tetragonal Ca2SSe [P4/mmm, tetragonal]; HSE06+BSE; n(589 nm) with excitonic effects: 2.474
triclinic BiBa4Sb3O10 [P1, triclinic]; HSE06; calculated direct gap E_g,dir: 2.873 eV